Simulation summary

crystal & space group & case & functional & result \\
\hline
ordered Ga₀.₂In₀.₆Al₀.₂N & R3m, rhombohedral & -2.25% strain applied along the [112̄0] axis & GFN1-xTB (tight binding) & total energy per atom referenced to zero strain 2.477 meV atom⁻¹; uniaxial tensile stress (negative in compression) -2.197 GPa \\
TiTaO₄ & I4̄m2, tetragonal & (001) plane strained biaxially by +1.6% & MACE-MPA-0 (machine-learned potential) & total energy per atom referenced to zero strain 5.404 meV atom⁻¹; average in-plane normal stress (+ tensile, − compressive) 4.293 GPa \\
Hf₈NiPd & P4/mmm, tetragonal & -2% strain applied along the [110] axis & MACE-MPA-0 (machine-learned potential) & total energy per atom referenced to zero strain 1.934 meV atom⁻¹; uniaxial tensile stress (negative in compression) -1.490 GPa \\
SrMnIrAs2 & F222 & +1.6% uniaxial strain along [001], other dimensions held & SevenNet-l3i5 (machine-learned potential) & total energy per atom referenced to zero strain 1.627 meV atom⁻¹; uniaxial tensile stress (negative in compression) 1.611 GPa \\
ordered Hg₀.₄Cd₀.₆Se₀.₈Te₀.₂ & Imm2, orthorhombic & (100) plane strained biaxially by +1% & PBEsol & total energy per atom referenced to zero strain 1.212 meV atom⁻¹; average in-plane normal stress (+ tensile, − compressive) 0.721 GPa \\
C₇H₈O₂Te & P1̄, triclinic & +1.5% strain applied along the [010] axis & rVV10 & total energy per atom referenced to zero strain 0.156 meV atom⁻¹; uniaxial tensile stress (negative in compression) 0.298 GPa \\
CdF2 & Pnma & +3% biaxial strain in the (010) plane & PBEsol & total energy per atom referenced to zero strain 9.143 meV atom⁻¹; average in-plane normal stress (+ tensile, − compressive) 3.993 GPa \\
ordered In₀.₈Ga₀.₂Sb & I4̄, tetragonal & +4.5% shear deformation between [001] and [100] & CHGNet 0.3.0+D3(BJ) (machine-learned potential) & total energy per atom referenced to zero strain -1.481 meV atom⁻¹; stress in shear -0.095 GPa \\
Sc₇Ni₂Te₂ & Imm2, orthorhombic & +1.5% strain applied along the [100] axis & SevenNet-l3i5 (machine-learned potential) & total energy per atom referenced to zero strain 0.672 meV atom⁻¹; uniaxial tensile stress (negative in compression) 0.655 GPa \\
CH₃F₂NOS & P1̄, triclinic & (100) plane strained biaxially by -1% & r²SCAN+D3(BJ) & total energy per atom referenced to zero strain 0.124 meV atom⁻¹; average in-plane normal stress (+ tensile, − compressive) -0.185 GPa \\
chalcopyrite copper indium telluride & - & -2.25% strain along the [001] axis, no transverse cell relaxation & r²SCAN & total energy per atom referenced to zero strain 3.506 meV atom⁻¹; uniaxial tensile stress (negative in compression) -1.563 GPa \\
Ti₃Fe₂Pd & P4/mmm, tetragonal & (001) plane strained biaxially by +3% & MACE-MPA-0 (machine-learned potential) & total energy per atom referenced to zero strain 8.039 meV atom⁻¹; average in-plane normal stress (+ tensile, − compressive) 3.332 GPa \\